Simulation summary

According to r2SCAN meta-GGA, CsRu2Si2 in I4/mmm, tetragonal has a formation energy from the elements of -0.26 eV atom⁻¹.
At the r2SCAN meta-GGA level, Ni2GeSi in Pmc21, orthorhombic shows a density of 7.19 g/cc, an E_compound − E_competing phases of 47 meV/atom, a cohesive energy (E_coh) of 4.81 eV atom⁻¹ and an electronic density of states at the Fermi level N(E_F) of 0.27 per eV per atom.
According to r2SCAN meta-GGA, Ho2MgRu2Si3 in Cmcm, orthorhombic has a mean formation energy of a set of vacancies of 1.98 eV.
According to r2SCAN+rVV10, Ag2SnTe2S in Cmc21 has a flatness of the equilibrium crystal shape of 1.51, a percentage of total facet area from the dominant form in the equilibrium morphology of 41 % and an average surface energy γ_avg of the Wulff particle of 0.32 J/m².